Calculated properties

Tl-doped SiGe (F-43m, 7.3×10²⁰ cm⁻³, 3.12% of Si sites substituted) (ordered-alloy model without spin-orbit coupling, periodic arrangement of neutral dopant atoms, undoped bulk r2SCAN cell dimensions) was studied in DFT (r2SCAN) (remark: not checked against measurements), where its penetration of the Fermi level into the valence band equals 0.265 eV and its Fermi level position below the conduction band minimum equals 0.884 eV.
Within LAK on r²SCAN geometries, an O atom (bonded to 2 In and 2 Ga; to 3 In and 2 Ga without the defect; 3.89 Å from the defect) at an O vacancy (charge +2; the missing O was bonded to 2 In, 1 Ga and 1 Zn; nearest metals In at 2.3 Å, Zn at 2.4 Å, In at 2.5 Å, Ga at 2.8 Å and Zn at 3.3 Å) in InGaZnO4 in the amorphous phase (remark: such values missed their lab check; a learned potential made the glass) is found to have a C_Q(¹⁷O) of -2.59 MHz.
Within rev-vdW-DF2//r²SCAN+rVV10, the reaction hexyne → C6H9* + H* (by C-H scission; hexyne = 3-hexyne) on Mo(110) (clean surface) (surface cell area 1.12 nm²) (remark: not checked against measurements) is found to have a ΔE_r for forming the adsorbed products from the non-interacting reactants, with the surface annealed of -4.16 eV.
Within r²SCAN+rVV10//rev-vdW-DF2, the reaction H2* → 2 H* on Al-terminated RuAl(100) precovered with 1.9 tmm per nm² (1.07 nm² cell, tmm: trimethylenemethane) (remark: the same calculation in rev-vdW-DF2 missed its lab check on clean surfaces' barriers) is found to have a forward barrier E_a,fwd, referenced to the adsorbed reactant of 0.75 eV, a reverse activation barrier from the separately adsorbed products of 0.91 eV, an E_TS relative to the gas-phase reactant of 0.69 eV and a change in apparent activation energy relative to the clean surface, both measured from the gas phase of -0.11 eV.
the reaction NH* → H* + N* on Si-terminated tetragonal WSi2(112) was studied in optB88-vdW//rev-vdW-DF2 (remark: the same calculation in rev-vdW-DF2 missed its lab check; the surface itself rearranges), where its forward barrier E_a,fwd, referenced to the adsorbed reactant equals 1.31 eV.
Within ωB97M-V/SMD//B3LYP-D4 with no outer waters, the aqueous equilibrium [Fe(CN)4(H2O)2]²⁻ + CN⁻ ⇌ [Fe(CN)5(H2O)]³⁻ + H2O (ligand, in any protonation state: cyanide) (remark: this method missed its lab check; the method's mean absolute error on like measurements is 8.1 log units; a species may have a lower form) is found to have a log10 of the complex formation constant at 25 °C of 9.3 and a standard Gibbs free energy change for the reaction at 25 °C of -53.1 kJ/mol.
Within r²SCAN+rVV10 on rescaled r²SCAN geometries, a P interstitial defect in NiSi [Pnma] (P_Ni plus the kicked-out Ni atom, p_PH3 = p_H2 = 1 bar, competing compounds not considered) (remark: not checked against measurements) is found to have a log10 of the phosphorus solubility (atoms per host atom) at 100 °C of -34.3, a log10 of the phosphorus solubility (atoms per host atom) at 400 °C of -18.8 and a log10 of the phosphorus solubility (atoms per host atom) at 800 °C of -11.5.
Within r²SCAN+rVV10, tetragonal P42/nmc Hf0.5Zr0.5O2 with Si substituting 3.12% of the cations (σ = 0, single SQS configuration, Zr16Hf15SiO64) is found to have an average effective coordination number of O of 3.2 and an average bond length l_av of O of 2.110 angstrom.
scission of surface-bound CH2C(O)CHC(C)O into surface-bound CH2C(O)CHCO and a carbon adatom on Ru(0001) was studied in optB88-vdW//rev-vdW-DF2 (remark: not checked against measurements), where its ΔE_r (each adsorbed species calculated separately) equals -0.43 eV.
Within B2GP-PLYP-D3(BJ)//ωB97X-D3(BJ), gaseous [InBr3]2 (name: indium tribromide dimer) (remark: not checked against measurements) is found to have a vertical ionisation energy (VIE) of 10.69 eV, an adiabatic ionisation energy to the rearranged cation of 9.64 eV, a vertical electron affinity of 1.55 eV, an adiabatic electron affinity (EA_a) of 2.70 eV and an anion VDE of 4.12 eV.
Within r²SCAN-D4//ωB97X-D3(BJ), the splitting of a free NbO2Br molecule into neutral NbOBr and O fragments (remark: not checked against measurements) is found to have a bond cleavage energy at 0 K of 6.83 eV.
Within B2GP-PLYP-D3(BJ)//ωB97X-D3(BJ), the gas-phase ion-pair formation e⁻ + MoMeCl → MoMe⁺ + Cl⁻ + e⁻ (remark: not checked against measurements) is found to have a thermochemical threshold E_th(0 K) of 7.80 eV.
L21 GaNbNi2 (r²SCAN geometry) was studied in HSE06 + Boltzmann transport with a constant mean free path (remark: the same calculation in r2SCAN missed its lab check; the lattice has imaginary phonons at 295 K in one or more functionals), where its Hall carrier concentration n_H at 295 K (from the magnitude of the mean R_H) equals 1.82 ×10²² cm⁻³ and its Hall mobility per nanometre of carrier mean free path (T = 295 K) equals 2.51 cm²/(V s).
the reaction H2O* + Cl* → HCl* + OH* on Ru/Si-terminated CsCl-type RuSi(110) was studied in harmonic transition-state theory on RPBE//rev-vdW-DF2, where its log10 of the forward rate coefficient in s⁻¹ per surface site at 200 °C, for unit coverages of the reactants equals 9.6, its log10 of the forward rate coefficient in s⁻¹ per surface site at 300 °C, for unit coverages of the reactants equals 10.3, its log10 of the forward rate coefficient in s⁻¹ per surface site at 400 °C, for unit coverages of the reactants equals 10.8 and its base-10 logarithm of the per-site reverse rate constant in s⁻¹ at 300 °C and unit coverages equals 13.1.
surface decomposition of CH2* to CH* + H* on the Si termination of Mo3Si(110) was studied in r²SCAN+rVV10//rev-vdW-DF2 (remark: the same calculation in rev-vdW-DF2 missed its lab check), where its forward barrier E_a,fwd, referenced to the adsorbed reactant equals 0.58 eV.
A C atom (bonded to 3 H and C) of intact adsorbed BuNH2 on dried a-SiO2 slab with a free OH coverage of 1.4 nm⁻² and strained Si exposed at the surface (at a coverage of 0.69/nm²) was studied in PBEsol ΔSCF on r²SCAN+rVV10 geometries (remark: not checked against measurements; one small patch, and a learned potential made the glass; the surface is metastable, as it has a lower form), where its core-level C 1s binding-energy shift (relative to C bonded to 3 H and C in gaseous BuNH2) equals -0.21 eV.
The etch reaction CaF2(s) + 2 Hhfac(g) → Ca(hfac)2(g) + 2 HF(g) of bulk CaF2 [Fm-3m] was studied in RPBE//r²SCAN+rVV10 (remark: only r2SCAN+rVV10 has a lab check's verdict), where its overall ΔE per removed atom equals 1.85 eV.
the reaction SiCl2CH3* → SiClCH3* + Cl* on Ni-terminated δ-Ni2Si(100) (axes b < a < c) was studied in r²SCAN+rVV10//rev-vdW-DF2 (remark: the same calculation in rev-vdW-DF2 missed its lab check), where its forward barrier E_a,fwd, referenced to the adsorbed reactant equals 0.24 eV.
The reaction SiHCl* → Si* + HCl(g) (elimination from an adsorbed fragment; the group's Cl leaves with one of its own H atoms) bridging the two atoms of one dimer (Si and Si) on otherwise H-terminated Si(001)-(2×1) (2.36 nm² supercell) was studied in transition-state theory on rev-vdW-DF2//r²SCAN+rVV10 (remark: not checked against measurements), where its log10 of the rate constant in s⁻¹ at 400 °C equals -3.4, its log10 of the rate constant in s⁻¹ at 600 °C equals 0.6, its log10 of the rate constant in s⁻¹ at 800 °C equals 3.1 and its log10 of the rate constant in s⁻¹ at 1000 °C equals 4.8.
Within transition-state theory on r²SCAN+rVV10, the reaction H* + H* → H2(g) (recombinative desorption) at neighbouring atoms of two dimers in one row (Ge-H and Si-H) on clean Ge(001)-(2×1) apart from the reaction site (2.56 nm² supercell) (remark: this method missed its lab check on barriers) is found to have a log10 of the rate constant in s⁻¹ at 300 °C of -1.8, a log10 of the rate constant in s⁻¹ at 400 °C of 0.4 and a log10 of the rate constant in s⁻¹ at 500 °C of 2.1.
Within r²SCAN+rVV10, polar orthorhombic (Pca21) HfO2 ((111) film at -1% biaxial strain, uniform polarization reversal with the polar and spacer layers swapping roles) (remark: not checked against measurements; another path to the same state is lower) is found to have a transition-state energy for polarization switching, relative to the initial polar state of 92.7 meV per formula unit.
the surface reaction Mo(NH)Br2(ads) + H(ads) → Mo(NH)Br(ads) + HBr(ads) on Mo/N-terminated β-Mo2N(001) was studied in r²SCAN+rVV10//rev-vdW-DF2 (remark: this method puts whole depositions too far uphill), where its ΔE_r (each adsorbed species calculated separately) equals 1.83 eV.
gaseous TaCl5(CO) (name: carbonylpentachlorotantalum) was studied in ωB97M-V without VV10//ωB97X-D3(BJ), where its dipole moment equals 1.34 D.
Within DFT (r2SCAN), an O atom (bonded to 2 In and 1 Ga; to 2 In and 2 Ga without the defect; 2.71 Å from the defect) at an O vacancy (charge +2; the missing O was bonded to 1 In and 2 Ga; nearest metals Ga at 2.0 Å, In at 2.4 Å, Ga at 2.5 Å, Ga at 3.4 Å and Ga at 3.7 Å) in indium gallium oxide (amorphous, 1 In per 5 Ga) (remark: such values missed their lab check; a learned potential made the glass; the structure isn't a minimum in HSE06; includes a lasting rearrangement of the glass) is found to have a C_Q(¹⁷O) of 3.07 MHz and an asymmetry parameter η of the electric field gradient tensor of 0.56.